* trigonal PbHg2Te3 (P-3m1), at 2 GPa: TM average volume per atom 28 Å³/atom
* hexagonal SnO2 (P6222): PBEsol (remark: doubtful) directional harmonic mean hole mass ⟨1/m_h*⟩⁻¹ 6.705 m_0